defect of charge −1 in silicon comprising 2 added Na, 1 added H and 1 missing Si (geometry 66771f) by PBEsol → energy relative to the starting structure 0.65 eV